Task: estimate the DFT-PBEsol result for nickel monoaluminide (NiAl) (space group No. 221) (pure shear stress on the (112) plane in the [$\bar{1}$$\bar{1}$1] direction) (remark: not checked against measurements).
Answer: engineering shear strain at the peak stress 38.5 %